GGA-PBEsol gives the Sn2Se3 (10-11) surface in R-3c, rhombohedral (slab thickness = 8.7 Å) a near-Fermi-level density of states (DOS, window half-width ≈ 0.2 eV) of 0.471 states/eV per atom.

HSE gives the Gd2B3C2 (010) surface in Cmmm, orthorhombic (slab thickness = 20.5 Å) a near-Fermi-level density of states (DOS, window half-width ≈ 0.2 eV) of 0.236 states/eV per atom, a spin polarization ratio near the Fermi energy of 3.97 % and a highest spin moment of any atom of 7.106 μB.

SG4 predicts that the YCoGe2 (100) surface in Cmcm, orthorhombic (slab thickness = 10.2 Å) has a near-Fermi-level density of states (DOS, window half-width ≈ 0.2 eV) of 0.796 states/eV per atom.

HSE predicts that the Pt3Ag5 (110) surface in P4/mmm, tetragonal (slab thickness = 4.0 Å) (remark: doubtful) has a near-Fermi-level density of states (DOS, window half-width ≈ 0.2 eV) of 0.623 states/eV per atom.

GGA-PBEsol gives the InVSe2 (11-20) surface in P-6m2, hexagonal (slab thickness = 8.2 Å) a near-Fermi-level density of states (DOS, window half-width ≈ 0.2 eV) of 0.667 states/eV per atom.

HISS predicts that Pt5Ni in P-62m, hexagonal has a near-Fermi-level density of states (DOS, window half-width ≈ 0.2 eV) of 0.635 states/eV per atom, a spin polarization ratio near the Fermi energy of -65.38 % and a highest spin moment of any atom of 1.143 μB.

GGA-PBEsol predicts that the ScAg3Zn2 (10-10) surface in P63/mmc, hexagonal (slab thickness = 7.7 Å) has a near-Fermi-level density of states (DOS, window half-width ≈ 0.2 eV) of 0.570 states/eV per atom.

LDA predicts that the BaPdSi3 (100) surface in I4mm, tetragonal (slab thickness = 8.7 Å) (remark: doubtful) has a near-Fermi-level density of states (DOS, window half-width ≈ 0.2 eV) of 0.393 states/eV per atom.